First-principles data

formula  system  functional  remark  infrared intensity (per cell, summed over both in-plane directions) [km/mol]
H-passivated Si(100)-2×1 surface made up of H–Si–Si–H dimers  band of the antisymmetric Al-C stretch of CH3 bonded to Al (mixed with the rock of CH3 bonded to Al; one mode per cell) at the reacting site after the step Si-H* + AlMe3 → Si-AlMe2* + CH4, cell area 1.2 nm²  PBEsol  not checked against measurements; the product may have lower forms; rough, from few k-points  100